First-principles data

Task: estimate the r2SCAN+U result for rubidium metatitanate (Rb2TiO3) (#12) (non-spin-polarized).
Answer: density 3.63 g cm⁻³

Q: What does r2SCAN+U give for MgNi4O8 (#166)?
A: The density is 4.76 g cm⁻³.

Task: estimate the r2SCAN+rVV10 result for Gd2SbAs (R-3m).
Answer: density 7.68 g cm⁻³, E_compound − E_competing phases 19 meV per atom, cohesion energy 5.15 eV atom⁻¹ and D(EF) 0.13 per eV per atom

Q: What does r2SCAN meta-GGA give for CsCrO3Cl (Pnma)?
A: The density is 3.41 g cm⁻³, the E_compound − E_competing phases is -5 meV per atom and the cohesion energy is 4.24 eV atom⁻¹.